Q: What does r2SCAN+rVV10 give for initially bare Cu(110), after adsorbing 1.4 H per nm² (0.72 nm² cell) (remark: this method missed its lab check on level shifts)?
A: The electronic work function is 4.53 eV and the ΔΦ relative to the unmodified surface is -0.01 eV.

Task: estimate the rev-vdW-DF2 result for an adlayer of CO on Si-terminated Mo3Si(110) (1.35 nm² cell).
Answer: work function at an adsorbate density of 11.8 nm⁻² 5.75 eV and Bader net charge per adsorbed species (mean) at 11.8/nm² -0.60 e

Q: What does RPBE//r2SCAN+rVV10 give for initially bare Al(111), after adsorbing 7.3 H per nm² (0.83 nm² cell) (remark: a rebuilt layer, which a real surface needn't reach; r2SCAN+rVV10 missed its lab check on level shifts)?
A: The electronic work function is 4.14 eV and the ΔΦ relative to the unmodified surface is 0.12 eV.

Task: estimate the r2SCAN+rVV10 result for pseudomorphic Al on Ru(0001) (1 monolayer).
Answer: work function, φ 4.41 eV, shortest interfacial bond length to substrate Ru 2.63 Å and size of the outermost atomic layer's Hirshfeld spin moment, per atom 0.00 μ_B